Calculated properties

O-substituted InN (P63mc, N-site dopant fraction 6.25%, dopant concentration 2.0×10²¹ cm⁻³) (regularly spaced neutral dopants, constrained to the pristine r2SCAN cell, no SO coupling) was studied in HSE06 on r2SCAN geometries (remark: not checked against measurements), where its root-mean-square matrix element for electron scattering by dopants, multiplied by the cell volume, at wavevector transfer 0.55 Å⁻¹ and 1.44 eV from the band edge equals 45 eV Å³.